DFT results

| crystal | symmetry | case | theory | remark | result |
|---|---|---|---|---|---|
| tetragonal CaPdRuSi$_{2}$ | I$\bar{4}$m2, no. 119 | - | r2SCAN-L | - | near-Fermi-level density of states (DOS, window half-width ≈ 0.2 eV) 0.353 states/eV per atom |
| cubic Ir$_{7}$Ru | Fm$\bar{3}$m, no. 225 | - | TM | - | calculated band gap E$_{g}$ 0.00 eV |
| tetragonal BeS$_{5}$Zn$_{4}$ | I$\bar{4}$m2, no. 119 | - | r2SCAN meta-GGA | - | wavenumber of the lowest-lying optical phonon at the Brillouin zone centre (negative if imaginary) 73.01 cm⁻¹; average electronic part of the relative permittivity 5.339; mean long-wavelength refractive index 2.311; birefringence (n$_{e}$ − n$_{o}$) 0.014 |
| monoclinic molybdenum diarsenide (MoAs$_{2}$) | C2/m, no. 12 | +4.5% shear strain between [001] and [010] | PET-MAD-S 1.6 (machine-learned potential) | without LO-TO splitting | maximum zone-center phonon frequency (no LO-TO splitting) 275 cm⁻¹ |
| tetragonal CrMoPd$_{8}$ | P4/m, no. 83 | - | WC | not the ground state | magnetization M 0.28 μB per atom |
| tetragonal BaGaSi$_{2}$Zn | I$\bar{4}$m2, no. 119 | - | DFT (PBEsol) | - | near-Fermi-level density of states (DOS, window half-width ≈ 0.2 eV) 0.219 states/eV per atom; isotropic shear modulus μ (Hill approximation) 40.00 GPa; VRH-averaged elastic modulus E 99.90 GPa; elastic stiffness c11 97.41 GPa; elastic stiffness c12 57.99 GPa; elastic stiffness c13 41.53 GPa |
| tetragonal GeO$_{4}$Pt | I4$_{1}$md, no. 109 | - | r2SCAN meta-GGA | - | wavenumber of the lowest-lying optical phonon at the Brillouin zone centre (negative if imaginary) 71.10 cm⁻¹ |
| tetragonal Fe$_{5}$W$_{3}$ | P4/mmm, no. 123 | - | DFT (PBEsol) | without LO-TO splitting | maximum zone-center phonon frequency (no LO-TO splitting) 278 cm⁻¹ |
| tetragonal Ag$_{4}$BaMg$_{2}$ | I4/mmm, no. 139 | - | DFT (PBEsol) | - | calculated band gap E$_{g}$ 0.00 eV |
| Li2Zn3Al | R-3m | - | HSE06 hybrid DFT | - | calculated band gap E$_{g}$ 0.00 eV |
| magnesite (magnesium carbonate) | R$\bar{3}$c, no. 167 | -0.75% biaxial strain in the (0001) plane | GLLB-SC | - | calculated smallest direct gap 8.895 eV |
| Tl2SnPbTe3 | Cm | - | DFT (PBEsol) | - | calculated smallest direct gap 0.599 eV |
| L12-ordered NiPt$_{3}$ | - | - | DFT (PBEsol) | - | magnetization M 0.25 μB per atom |
| hexagonal AgCaP | P6$_{3}$/mmc, no. 194 | - | optB88-vdW | - | calculated band gap E$_{g}$ 0.25 eV |
| monoclinic B$_{2}$F$_{8}$V | C2/m, no. 12 | - | rVV10 | - | isotropic shear modulus μ (Hill approximation) 8.40 GPa; VRH-averaged elastic modulus E 21.79 GPa; maximum atom-resolved spin moment 2.416 Bohr magnetons; Poisson's ratio (Hill) 0.296 |
| NiAs-type BaO | P63/mmc | +2.4% uniaxial strain along [1-100], other dimensions held | PBEsol+D3(BJ)+SOC | - | E$_{strain}$ 4.085 meV atom⁻¹; σ (uniaxial, tension positive) 2.778 GPa |